{"formula": "Si-I", "case": "H interstitial defect adjacent to a substitutional B dopant, charge 0, C3v symmetry, local vibrational mode: the 3rd highest of 3", "xc": "r²SCAN", "mode kinetic energy fraction on the defect B": 0.67, "fraction of the mode's kinetic energy on a Si atom 1.61 Å from the defect's H atom": 0.08, "kinetic energy fraction of the mode localised on the largest contributor of the 3 Si neighbours at 2.07 Å from the defect B": 0.06, "mode KE fraction on one Si at 2.07 Å from defect B (2nd highest of 3 values)": 0.04, "fraction of the mode's kinetic energy on a Si atom 2.07 Å from the defect's B atom (3rd largest fraction among 3 such atoms)": 0.04, "mode kinetic energy fraction on the defect H": 0.02}
{"formula": "monoclinic HfO2", "sg": "P21/c", "case": "Si on Hf's site next to Sn on Hf's site, charge 0, C1 symmetry, local vibrational mode: the 2nd highest of 3", "xc": "r²SCAN", "remark": "may lie within the host's longitudinal optical band", "fractional contribution to the kinetic energy of the mode from one oxygen atom located 1.67 Å from the defect silicon": 0.34, "fractional contribution to the kinetic energy of the mode from one oxygen atom located 1.68 Å from the defect silicon": 0.27, "mode kinetic energy fraction on the defect Si": 0.24, "fractional contribution to the kinetic energy of the mode from one oxygen atom located 1.65 Å from the defect silicon": 0.04}
{"formula": "low quartz (SiO2)", "case": "Si vacancy adjacent to F at the O position, charge 0, C1 symmetry, local vibrational mode: the highest of 2, mainly a stretch of O-O, in a phonon gap", "xc": "r²SCAN", "squared amplitude of the normalized mass-weighted eigenvector on one O atom at a distance of 1.48 Å from the defect O": 0.51, "mode kinetic energy fraction on the defect O": 0.31, "mode KE fraction on one nearby Si": 0.06, "fraction of the mode's kinetic energy on a Si atom 1.68 Å from the defect's O atom": 0.04, "tilt of the defect O atom's oscillation direction away from the c-axis [°]": 54}
{"formula": "4H-SiC", "sg": "P63mc", "case": "B on Si's site next to interstitial C, 4H polytype, charge 0, Cs symmetry, local vibrational mode: the 4th highest of 5, mostly of atoms other than the defect's C and B, in a phonon gap", "xc": "r²SCAN", "fraction of the mode's kinetic energy on one C atom 1.52 Å from the defect C (larger fraction of 2 such atoms)": 0.50, "fraction of the mode's kinetic energy on a C atom 1.52 Å from the defect C (smaller fraction of 2 such atoms)": 0.04}
{"formula": "beta-Si3N4", "sg": "P63/m", "case": "Al on Si's site next to interstitial H, charge 0, C1 symmetry, local vibrational mode: the 2nd highest of 5, a bend or wag of H across its bond to N", "xc": "r²SCAN", "mode kinetic energy fraction on the defect H": 0.92, "fractional contribution to the kinetic energy of the mode from one nitrogen atom located 1.06 Å from the defect hydrogen": 0.06, "tilt of the defect H atom's oscillation direction away from the c-axis [°]": 90}